According to PBEsol, Si: the Si(001) surface with 1 Cl and 2 Ge added, structure c32b8b has a relative energy (starting structure = 0) of -1.27 eV.
According to DFT-r2SCAN, GaN: GaN with 2 Mg added, and 2 Ga and 1 N removed, in charge state −1, structure fe4d40 has a relative energy (starting structure = 0) of -0.58 eV.
According to PBEsol, HfO2: monoclinic HfO2 with 1 F, 3 O and 1 Si added, and 1 Hf removed, in charge state −1, structure a9b1e9 has a relative energy (starting structure = 0) of -0.05 eV.
At the PBEsol level, SiC: 4H-SiC with 2 C added and 1 Si removed, structure be7b9d shows a relative energy (starting structure = 0) of -3.75 eV.
According to PBEsol, SiO2: α-quartz with 1 C, 1 Na and 1 O added, in charge state +1, structure 00f8c6 has a relative energy (starting structure = 0) of -0.12 eV.